Simulation summary

We ran r2SCAN meta-GGA on BeTe (P42/mnm) and found that its theoretical band gap E_g is 2.31 eV. In experiments on BeTe (zinc blende, F-43m), the band gap is 2.8 eV (300 K, indirect, optical reflection).